SnGe3 (P63mc) | LAK | mean density of states in a window of roughly ±0.4 eV centred on EF 0.049 states/eV per atom
Mo3CP2 (R32) | r2SCAN+SOC | mean density of states in a window of roughly ±0.4 eV centred on EF 0.412 states/eV per atom
TaMo3S4Se4 (P3m1) | optB88-vdW | mean density of states in a window of roughly ±0.4 eV centred on EF 0.205 states/eV per atom
TaSi3C4 (P3m1) | GFN1-xTB (tight binding) | mean density of states in a window of roughly ±0.4 eV centred on EF 0.309 states/eV per atom
Al3Ga3N5As (Cm) | DFT (PBEsol) | mean density of states in a window of roughly ±0.4 eV centred on EF 0.049 states/eV per atom
HfTaN2 (P-6m2), Se substituting for N, 1 in 18 | DFT (PBEsol) | mean density of states in a window of roughly ±0.4 eV centred on EF 0.332 states/eV per atom
SnGeSi (P3m1) | SCAN | mean density of states in a window of roughly ±0.4 eV centred on EF 0.062 states/eV per atom
Fe3Th (R-3m) | r2SCAN meta-GGA | mean density of states in a window of roughly ±0.4 eV centred on EF 0.856 states/eV per atom | spin polarization around the Fermi energy -44.61 % | largest local magnetic moment (spin contribution) 2.548 μB
Pt8In2As (P4/mmm), Sn substituting for In, 1 in 8 | r2SCAN meta-GGA | mean density of states in a window of roughly ±0.4 eV centred on EF 0.413 states/eV per atom
Cu2Al3 (P-3m1), Au substituting for Cu, 1 in 12 | MS2 | mean density of states in a window of roughly ±0.4 eV centred on EF 0.265 states/eV per atom
TiTaC2 (R-3m), neutral Ta-on-Ti antisite, 28-atom cell | DFT (PBEsol) | mean density of states in a window of roughly ±0.4 eV centred on EF 0.294 states/eV per atom
PtSnSSe3 (P3m1), P substituting for S, substituted fraction x = 1/4 | PBE+D3(BJ) | mean density of states in a window of roughly ±0.4 eV centred on EF 0.188 states/eV per atom
Ir, neutral lattice vacancy, 27 atoms per supercell | DFT (PBE) (remark: doubtful: the average over energy may be far from the value at the Fermi level itself, and can even change the other way) | mean density of states in a window of roughly ±0.4 eV centred on EF 0.990 states/eV per atom
1T-NbSe2 (P-3m1) | r2SCAN+D3(BJ) | mean density of states in a window of roughly ±0.4 eV centred on EF 0.521 states/eV per atom
RuNbB (P-62m), S substituting for B (9-fold site), doped with 16.7% sulfur | DFT-LDA | mean density of states in a window of roughly ±0.4 eV centred on EF 0.569 states/eV per atom
Co4C (Pm-3m) | DFT-LDA | mean density of states in a window of roughly ±0.4 eV centred on EF 1.357 states/eV per atom | spin polarization around the Fermi energy -57.39 % | largest local magnetic moment (spin contribution) 1.955 μB